Calculated properties

In4NPSb2 in I-4, no. 82 by SG4 -> highest zone-centre vibration of the computed cell 473.7 cm⁻¹
In2Ga3P3Te3 in Pmm2, no. 25 by MACE-MPA-0 (machine-learned potential) -> highest zone-centre vibration of the computed cell 331.2 cm⁻¹
antiperovskite Sr3SnO in Pm-3m by DFT (LDA) -> highest zone-centre vibration of the computed cell 263.4 cm⁻¹
Mn3GaC in Pm-3m, no. 221 by PET-OMat-S (machine-learned potential) -> highest zone-centre vibration of the computed cell 710.9 cm⁻¹
RbFeSe2 in C2/c, -0.8% biaxial strain in the (010) plane by MACE-MPA-0 (machine-learned potential) -> highest zone-centre vibration of the computed cell 261.6 cm⁻¹, energy relative to the unstrained cell 0.334 meV/atom, mean in-plane stress, positive in tension -0.241 GPa
CaFCl in R-3m, no. 166 by r²SCAN+D3(BJ) -> highest zone-centre vibration of the computed cell 361.4 cm⁻¹
Ag4Cu3AuSb4 in I-42m, no. 121 by PET-MAD-S 1.6 (machine-learned potential) -> highest zone-centre vibration of the computed cell 176.0 cm⁻¹, energy of mixing from AgCuSb and AgAuSb in the P4/nmm structure 9.367 meV/atom
Bi2Se2BrCl in Pm, no. 6 by HSE06+D3(BJ) -> highest zone-centre vibration of the computed cell 193.9 cm⁻¹
In3NPSb in Cm by PET-OMAD-S (machine-learned potential) -> highest zone-centre vibration of the computed cell 472.1 cm⁻¹
Cu2CdSnSTe3 in Cm, no. 8 by DFT (r2SCAN) -> highest zone-centre vibration of the computed cell 287.6 cm⁻¹
NbRu in Cmmm, no. 65 by PET-OMAD-S (machine-learned potential) -> highest zone-centre vibration of the computed cell 231.2 cm⁻¹
beryllium monosulfide in P4/nmm, no. 129 by PET-OMAD-S+D3(BJ) (machine-learned potential) -> highest zone-centre vibration of the computed cell 698.6 cm⁻¹
LiAg3Ge2O6 in P2_1, no. 4 by hybrid DFT (HSE06) -> highest zone-centre vibration of the computed cell 832.9 cm⁻¹
CaZrGe2O7 in C2, no. 5 by MACE-MPA-0 (machine-learned potential) -> highest zone-centre vibration of the computed cell 814.4 cm⁻¹
PbTe in Pnma, on the lattice of TiTe by MACE-MPA-0 (machine-learned potential) -> highest zone-centre vibration of the computed cell 230.5 cm⁻¹
PdAl in R-3m by EAM (force field) -> highest zone-centre vibration of the computed cell 236.3 cm⁻¹